{"formula": "In2IrLi", "sg": "Fm-3m, #225", "xc": "r²SCAN", "formation energy [eV/atom]": -0.40}
{"formula": "Mn6Au(P3O10)(P2O7)2", "sg": "P21/m", "xc": "r²SCAN+U", "formation energy [eV/atom]": -2.33}
{"formula": "Ag2GaBSe4", "sg": "I-4", "xc": "HSEsol", "formation energy [eV/atom]": -0.36}
{"formula": "ReAl12Sr7O24Se2", "sg": "Cm, #8", "xc": "r²SCAN", "formation energy [eV/atom]": -3.04}
{"formula": "3R-CaSi2", "xc": "r²SCAN", "formation energy [eV/atom]": -0.43, "measured": "CaSi2 (C12, R-3m): formation enthalpy -151 kJ/mol (298 K)"}
{"formula": "Cu4SrF12", "sg": "C2/m, #12", "xc": "r²SCAN+U", "formation energy [eV/atom]": -2.14}
{"formula": "V2O3", "sg": "Ibca", "xc": "r²SCAN+U", "formation energy [eV/atom]": -2.52, "measured": "V2O3 (hexagonal, R-3c): formation enthalpy -1218.8 kJ/mol (298 K)"}
{"formula": "maricite-type VMgAgO4", "xc": "HSE", "formation energy [eV/atom]": -2.09}
{"formula": "MoIn3O7", "sg": "P21, #4", "xc": "r²SCAN+U", "formation energy [eV/atom]": -1.88}
{"formula": "Zn3MgCa2", "sg": "R-3m, #166", "xc": "r²SCAN+rVV10", "formation energy [eV/atom]": -0.21}
{"formula": "Sc3SiTe2", "sg": "C2/m, #12", "xc": "r²SCAN", "formation energy [eV/atom]": -1.20}
{"formula": "ScY2N3", "sg": "Immm, #71", "xc": "r²SCAN", "formation energy [eV/atom]": -1.98}
{"formula": "Hf3TiO8", "sg": "I-42m", "xc": "HSE", "formation energy [eV/atom]": -3.49}
{"formula": "Ra3Sb4", "sg": "Fdd2", "xc": "r²SCAN+rVV10", "formation energy [eV/atom]": -0.99}
{"formula": "CrUC2", "sg": "Pnma, #62", "xc": "r²SCAN", "formation energy [eV/atom]": -0.21}
{"formula": "PtHfSi", "sg": "Pnma, #62", "xc": "LDA", "formation energy [eV/atom]": -1.17}
{"formula": "YThIr2", "sg": "Fm-3m", "xc": "r²SCAN", "formation energy [eV/atom]": -0.83}
{"formula": "Mo5Ge3", "sg": "I4/mcm", "xc": "GGA-PBEsol", "formation energy [eV/atom]": -0.17}
{"formula": "Ag3CaBa", "sg": "Cmcm, #63", "xc": "r²SCAN+rVV10", "formation energy [eV/atom]": -0.25}
{"formula": "Sc2AsS", "sg": "R-3m, #166", "xc": "r²SCAN+rVV10", "formation energy [eV/atom]": -1.90}
{"formula": "Al2Zn2Ce", "sg": "I4/mmm, #139", "xc": "r²SCAN", "formation energy [eV/atom]": -0.47}
{"formula": "Ca2Mg", "sg": "Pnma", "case": "no spin", "xc": "r²SCAN+rVV10", "formation energy [eV/atom]": -0.04}
{"formula": "antifluorite K2Se", "xc": "r²SCAN+rVV10", "formation energy [eV/atom]": -1.30, "measured": "formation enthalpy -375 kJ/mol, or -1.3 eV/atom (cubic)"}
{"formula": "RhVAs", "sg": "Pnma, #62", "xc": "r²SCAN", "formation energy [eV/atom]": -0.62}